First-principles data

NbSi2 growth on the Si-terminated NbSi2(10-12) surface by thermal ALD with sequential pulses of Nb(N(CH3)2)5 and then Si3H8, doses: 10 Pa for 2 s then 100 Pa for 10 s, with 5 s purges; a mean-field microkinetic model on optB88-vdW//rev-vdW-DF2 (worse than guessing on published processes) (remark: this model missed its lab check; growth from the precursor alone may be false; the model has no sink for the precursor's carbon, so any that stays limits growth; saturation is unsure, as dense layers rebuild the surface; no growth of NbSi2, with solid C favoured; that may be false, as this functional puts deposition too far uphill; not yet steady); net GPC (Nb, 300 °C): 0.0066 atoms/nm²; net GPC (Si, 300 °C): 0.013 atoms/nm²